{"formula": "MoTlOF2", "sg": "P4/mmm", "case": "P4/mmm ordered phase", "xc": "HSEsol", "max. atomic spin moment m_s [Bohr magnetons]": 0.005}